Calculated properties

| Compound | Symmetry | System | Method | Remark | Result |
|---|---|---|---|---|---|
| ordered W0.5Mo0.5 | #65 | -2.4% biaxial strain in the (001) plane | MACE-MPA-0 (machine-learned potential) | - | lowest optical phonon at the zone centre (negative if imaginary) 157.3 cm⁻¹ |
| intermetallic PdAg3 | #139 | +3% uniaxial strain along [001], other dimensions held | PET-OMat-S (machine-learned potential) | - | lowest optical phonon at the zone centre (negative if imaginary) 102.6 cm⁻¹ |
| Bi2Te3 | - | sheet, +2.25% biaxial strain in its plane | PBE+D4 | - | lowest optical phonon at the zone centre (negative if imaginary) 37.43 cm⁻¹ |
| ordered GaP0.5As0.25Sb0.25 | #38 | - | DFT (PBE) | - | lowest optical phonon at the zone centre (negative if imaginary) 48.31 cm⁻¹ |
| yttrium platinum antimonide | #216 | -1% biaxial strain in the (001) plane | r²SCAN+SOC | - | lowest optical phonon at the zone centre (negative if imaginary) 128.7 cm⁻¹ |
| Na3Cl2Br | #187 | +3% biaxial strain in the (0001) plane, other dimensions held | DFT (PBEsol) | - | lowest optical phonon at the zone centre (negative if imaginary) 49.99 cm⁻¹; mean electronic relative permittivity 2.631 |
| titanium platinum silicide (TiPtSi) | #216 | on the lattice of HfPtSi | DFT (PBEsol) | - | lowest optical phonon at the zone centre (negative if imaginary) 209.8 cm⁻¹; mean electronic relative permittivity 19.36; long-wavelength refractive index (mean over directions) 4.400; birefringence (extraordinary less ordinary index) 0.000 |
| VSe2 | - | sheet, +2.4% biaxial strain in its plane | r2SCAN meta-GGA | not the ground state | lowest optical phonon at the zone centre (negative if imaginary) 100.8 cm⁻¹ |
| Ag3CuCl2Br2 | R-3m | - | PET-OMAD-S (machine-learned potential) | - | lowest optical phonon at the zone centre (negative if imaginary) 25.70 cm⁻¹ |
| CuSe | P4/nmm | - | DFT-LDA | - | lowest optical phonon at the zone centre (negative if imaginary) 107.9 cm⁻¹ |
| rhombohedral antimony | - | +2.4% biaxial strain in the (0001) plane | PET-OMat-S (machine-learned potential) | - | lowest optical phonon at the zone centre (negative if imaginary) 106.0 cm⁻¹ |
| InGa3S4 | P3m1 | - | PET-OMat-S+D3(BJ) (machine-learned potential) | - | lowest optical phonon at the zone centre (negative if imaginary) 24.43 cm⁻¹ |
| V3AlC2 | P63/mmc | - | MACE-MPA-0 (machine-learned potential) | - | lowest optical phonon at the zone centre (negative if imaginary) 80.14 cm⁻¹ |
| intermetallic LiMg2Pt | #225 | -0.5% biaxial strain in the (001) plane | DFT (PBE) | - | lowest optical phonon at the zone centre (negative if imaginary) 153.3 cm⁻¹ |
| ordered Ge0.75Si0.25 | #156 | +2.4% biaxial strain in the (0001) plane, other dimensions held | DFT (PBEsol) | - | lowest optical phonon at the zone centre (negative if imaginary) 50.50 cm⁻¹ |
| rutile SnO2 | P42/mnm | - | DFT-LDA | - | lowest optical phonon at the zone centre (negative if imaginary) 101.4 cm⁻¹ |
| rock-salt titanium nitride | - | -0.5% uniaxial strain along [001] | DFT-LDA | - | lowest optical phonon at the zone centre (negative if imaginary) 549.0 cm⁻¹ |
| MoSe2 | - | sheet | LAK | - | lowest optical phonon at the zone centre (negative if imaginary) 163.4 cm⁻¹ |
| ordered In0.75Ga0.25P0.25Sb0.5As0.25 | #25 | -1% uniaxial strain along [001] | DFT (PBEsol) | - | lowest optical phonon at the zone centre (negative if imaginary) 38.62 cm⁻¹ |
| In4B4As3P5 | Pmm2 | - | PET-MAD-S 1.6 (machine-learned potential) | - | lowest optical phonon at the zone centre (negative if imaginary) 45.07 cm⁻¹ |
| hcp aluminum | #194 | +1% biaxial strain in the (0001) plane | EAM (force field) | - | lowest optical phonon at the zone centre (negative if imaginary) 118.5 cm⁻¹ |
| tantalum tungsten molybdenum nitride (TaWMoN3) | #146 | -1.5% biaxial strain in the (0001) plane | DFT (PBE) | - | lowest optical phonon at the zone centre (negative if imaginary) 165.6 cm⁻¹ |
| InGaSeTe | R3m | - | PBE+D3(BJ) | - | lowest optical phonon at the zone centre (negative if imaginary) 41.92 cm⁻¹ |
| yttrium lutetium oxide (YLuO3) | #156 | -1.5% biaxial strain in the (0001) plane | DFT (PBE) | - | lowest optical phonon at the zone centre (negative if imaginary) 114.2 cm⁻¹; mean electronic relative permittivity 4.465; long-wavelength refractive index (mean over directions) 2.113; birefringence (extraordinary less ordinary index) -0.059 |